Computed values

rev-vdW-DF2 gives the H-transfer step from adsorbed CH3CH(CH3)OH to the Mo(110) surface, CH3CH(CH3)OH* → CH3C(CH3)OH* + H* (remark: not checked against measurements) a ΔEr (each adsorbed species calculated separately) of -0.20 eV.
RPBE//rev-vdW-DF2 predicts that the H-transfer step from adsorbed SiH2 to the Ru(10-11) surface, SiH2* → SiH* + H* (remark: not checked against measurements) has a ΔEr (each adsorbed species calculated separately) of -0.82 eV.